compound, symmetry, case, theory, remark, specific surface energy [J/m2]
(130)-oriented orthorhombic LaY2IrN surface, Cmcm, -, r²SCAN, -, 0.90
(102)-oriented tetragonal Ba2NiScSbO3 surface, P4/nmm, spin-unpolarized, r2SCAN+rVV10, perhaps lowered by a distortion, 0.88
Ta2Ge3Si, P3112, (2-1-11) surface, r²SCAN, -, 1.71
(0001)-oriented trigonal YThBeAl2Si3 surface, P3m1, -, r²SCAN, -, 0.91
tetragonal titanium disilicide (TiSi2), I4_1/amd, (114) surface plane, r²SCAN, -, 1.69
Hf3Sn, P63/mmc, (20-21) surface, PBEsol, -, 1.73
(210)-oriented orthorhombic ScTiO3 surface, Pnma, -, r²SCAN, -, 1.56
monoclinic dicopper oxide (Cu2O), C2/m, (311) surface plane, r2SCAN+U, -, 0.66
cubic yttrium sulfofluoride (YSF), P2_13, (221) surface plane, r2SCAN+rVV10, -, 0.93
(001)-oriented tetragonal Mn17Ge3As4 surface, P4mm, -, r²SCAN, -, 0.86
(20-1)-oriented triclinic LiCa7Mg16F48 surface, P1, -, r²SCAN, -, 0.58
(0001)-oriented hexagonal MgZr4Al3C5Bi2 surface, P-6m2, -, r²SCAN, -, 0.13
Fe7Al, I4/mmm, (116) surface, r²SCAN, -, 2.48
(010)-oriented monoclinic K3BiO surface, C2/m, -, r2SCAN+rVV10, -, 0.33
(001)-oriented orthorhombic LuTa2C3 surface, Immm, -, r²SCAN, -, 1.46
CuAlO2, Pna21, (001) surface, r²SCAN, may be polar, 1.26